Mn3Cu2Be11 (space group #221) by r²SCAN -> V/N 9.4 A^3/atom
La2AlSe5 (space group #8) by r2SCAN+rVV10 -> V/N 27.1 A^3/atom